CuP2MoSe6 (C2, No. 5)
functional: r2SCAN+rVV10
mean distance between the molybdenum site and the 6 closest atoms: 2.636 Å

MoTa2SnSe8 (P2/m, No. 10)
functional: r2SCAN+rVV10
mean distance between the molybdenum site and the 6 closest atoms: 2.623 Å